formula, space group, method, computed smallest valence-to-conduction band gap at the same k-point [eV]
Cd3MgS2Se2, R3m, r²SCAN, 1.430